Compound; System; Theory; Remark; Maximum total electron-impact ionization cross section [Å²]; Electron energy E_max at peak ionization cross section [eV]
gaseous GaCl2(PH3); name: dichloro(phosphine)gallium; binary-encounter-Bethe (BEB) theory on Hartree-Fock orbitals with an ωB97M-V threshold; not checked against measurements; 13.9; 67
gaseous Ga(PH3); name: (phosphine)gallium; binary-encounter-Bethe (BEB) theory on Hartree-Fock orbitals with an ωB97M-V threshold; not checked against measurements; 9.52; 52
gaseous SiMeF; name: fluoro(methyl)silicon; binary-encounter-Bethe (BEB) theory on Hartree-Fock orbitals with an ωB97M-V threshold; not checked against measurements; 6.97; 74
gaseous TiF3(NMe2); name: (dimethylamido)trifluorotitanium; binary-encounter-Bethe (BEB) theory on Hartree-Fock orbitals with an ωB97M-V threshold; "not checked against measurements; Hartree-Fock's electronic state may differ from DFT's"; 12.4; 98
gaseous CrCp; name: (cyclopentadienyl)chromium; binary-encounter-Bethe (BEB) theory on Hartree-Fock orbitals with an ωB97M-V threshold; "not checked against measurements; Hartree-Fock's electronic state may differ from DFT's"; 14.3; 71
gaseous Ag(NH3); name: amminesilver; binary-encounter-Bethe (BEB) theory on Hartree-Fock orbitals with an ωB97M-V threshold; "not checked against measurements; Hartree-Fock's electronic state may differ from DFT's"; 8.84; 70
gaseous Ta(vinyl)Cl4; name: tetrachloro(vinyl)tantalum; binary-encounter-Bethe (BEB) theory on Hartree-Fock orbitals with an ωB97M-V threshold; "not checked against measurements; Hartree-Fock's electronic state may differ from DFT's"; 20.1; 73
gaseous TiCl3(StBu); name: (tert-butanethiolato)trichlorotitanium; binary-encounter-Bethe (BEB) theory on Hartree-Fock orbitals with an ωB97M-V threshold; "not checked against measurements; Hartree-Fock's electronic state may differ from DFT's"; 25.1; 74
gaseous [InI3]2; name: indium triiodide dimer; binary-encounter-Bethe (BEB) theory on Hartree-Fock orbitals with an ωB97M-V threshold; not checked against measurements; 35.7; 58
gaseous WCl3; name: tungsten trichloride; binary-encounter-Bethe (BEB) theory on Hartree-Fock orbitals with an ωB97M-V threshold; "not checked against measurements; Hartree-Fock's electronic state may differ from DFT's"; 13.7; 71
gaseous VF5; name: vanadium pentafluoride; binary-encounter-Bethe (BEB) theory on Hartree-Fock orbitals with an ωB97M-V threshold; "not checked against measurements; its ionization threshold is unsure; Hartree-Fock's electronic state may differ from DFT's"; 7.46; 128
gaseous Sn(SiMe3)Cl3; name: trichloro(trimethylsilyl)tin; binary-encounter-Bethe (BEB) theory on Hartree-Fock orbitals with an ωB97M-V threshold; not checked against measurements; 23.7; 70